compound	space group	system	method	result
rutile WO2	P42/mnm	+1% biaxial strain in the (100) plane	AM05	calculated E_gap 0.00 eV
Cd3Pb3SSe5	P3m1	-	TPSS	electron effective mass m* 0.21 m₀
C6H4N2O	P2_1/c	at 2 GPa	B1WC	calculated direct gap Eg,dir 3.508 eV
NaCuCdS2	P3m1	-	HSE06	calculated direct gap Eg,dir 1.226 eV